DFT results

(010)-oriented CeCrS₃ surface (space group Pnma), 5.6-Å-thick slab; PBEsol; mean nearest-neighbor separation 2.366 Å; distance between the top and bottom atomic planes of the slab 5.538 Å; minimum nearest-neighbour distance 2.220 Å